r²SCAN+rVV10 run on monoclinic GeNb2Se4 (P21/c) finished: mean atoms-in-molecules (AIM) charge on Ge = 0.04 e, mean atoms-in-molecules (AIM) charge on Nb = 1.36 e, mean atoms-in-molecules (AIM) charge on Se = -0.69 e